At the r2SCAN+D3(BJ)-ATM level, a neutral missing P atom (VP) in a sheet of ZrP2O6F2 (33-atom cell, from the pure elements) shows a defect formation enthalpy ΔHf of 13.3 eV.